Calculated properties

r2SCAN+rVV10 run on CoTeSeCl (C2/m) finished: cell volume per atom = 22 Å³ per atom
AMSET in r2SCAN with spin-orbit coupling run on TlRa2NbO6 (No. 225), temperature: 300, carriers: electrons, doping: 19 finished: AMSET-calculated electron mobility μ_e at room temperature = 104 cm²/Vs, Seebeck coefficient calculated with AMSET at room temperature and an electron concentration of 10¹⁹ cm⁻³ = -193 uV/K
r2SCAN meta-GGA run on calcite-type LuBO3 finished: magnetization M = 0.0 μ_B/atom
DFT (PBE) run on PbBi2O5 (No. 15) finished: magnetization M = 0.0 μ_B/atom
r2SCAN+rVV10 run on Na4Mg4Bi3Sb (P4mm) finished: magnetization M = 0.0 μ_B/atom
r2SCAN meta-GGA run on RbIrS2 (No. 160) finished: ΔH_f = -0.8 eV atom⁻¹
r2SCAN+rVV10 run on Cs3LaCu2Te4 (C2/m) finished: magnetization M = 0.0 μ_B/atom
r2SCAN meta-GGA run on fluorite-type PtSn2 (Fm-3m) finished: resistivity ρ at 300 K = 12 μΩ·cm